DFT results

Crystal  Space group  Case  Theory  Remark  Computed bandgap [eV]  experiment
ScTaCoSi2  C2/m  +2% biaxial strain in the (010) plane, other dimensions held  MS-B86bl  -  0.0  -
Ir8Ni  I4/mmm  -  HSE06 hybrid DFT  -  0.0  -
TiCr2AlC2  P63/mmc  -  r2SCAN meta-GGA  -  0.0  -
SnSe  No. 87  at 1 GPa  HSE06 hybrid DFT  -  1.2  SnSe (α, Pnma) at ambient pressure: band gap = 0.86 eV
VAu₂  No. 63  +2.4% biaxial strain in the (010) plane  HSE06 hybrid DFT  -  0.0  -
Cs₂Ag₂ZrSe₄  No. 21  C222 order with 100% unlike pairs  LC-ωPBE  -  7.2  -
Ti₂TaAlIr₄Pt₈  No. 42  on the lattice of Ti2TaAlIr4Co8  DFT (PBEsol)  -  0.0  -
Ru₄CuAl₅  No. 123  -  WC  -  0.0  -
ZnCd5S2Te4  P3m1  -  DFT-LDA  doubtful: the gap is so narrow that the bands may be crossed or inverted  0.1  -
PdNiF₆  No. 148  spins 90° spiral  AM05  -  0.6  -
Ru₂Ni₄CoCu  No. 21  on the lattice of Ru2Ir4CoCu  r2SCAN meta-GGA  -  0.0  -
MnNi5  P-62m  -1.5% biaxial strain in the (0001) plane  mBEEF  -  0.0  -
CsKZn2P2  P-3m1  on the lattice of CsKZn2As2  HSE06 hybrid DFT  -  1.3  -
La₃In₂Ga  No. 164  +0.8% biaxial strain in the (11-20) plane  r2SCAN meta-GGA  -  0.0  -
V₂Ni₁₂Si₇  No. 147  on the lattice of Hf2Ni12Si7  r2SCAN meta-GGA  -  0.0  -
C₁₀H₉NO₂  No. 4  -  HISS  -  4.3  -
ordered Cd₀.₇₅Mg₀.₂₅S₀.₅Te₀.₅  No. 25  +1.6% biaxial strain in the (100) plane  HSE06 hybrid DFT  -  1.6  -
W3PtS6Se2  P3m1  -  r²SCAN+rVV10  -  0.0  -
ordered Cd₀.₄Zn₀.₆Se₀.₆Te₀.₄  No. 160  -  optB88-vdW  -  0.0  -
Hg6S4SeTe  P3m1  -3% uniaxial strain along [11-20], other dimensions held  DFT-LDA  -  0.0  -
Ba₃SrFe₂Se₉  No. 156  -  HSE06 hybrid DFT  not the ground state  0.0  -
Cs2PdHg2Cl8  C2/m  -  HSE06 hybrid DFT  -  3.4  -
Ge4SO7  R3  -  HSE06 hybrid DFT  -  1.5  -
PbAg2C2O6  P-3  -  DD-r²SCANH  -  5.3  -
MoPd  No. 221  -  OFR2  -  0.0  -
YSc₄Pt₅  No. 123  -  r2SCAN meta-GGA  -  0.0  -
Na₃AlF₆  No. 139  at 5 GPa  HSE06 hybrid DFT  -  7.6  -
RbCsO6  Cmmm  -  rSCAN  -  0.0  -
C16H30Si2  P-1  -  sX-LDA  -  4.5  -
YAu₃O₆  No. 12  -  DD-PBE0  -  2.3  -
V₂InO₆  No. 12  +2.25% biaxial strain in the (001) plane, other dimensions held  HSE06 hybrid DFT  -  0.0  -
C₆H₄ClNO  No. 4  -  HSE06+D3(BJ)  doubtful: the cell isn't fully relaxed  2.5  -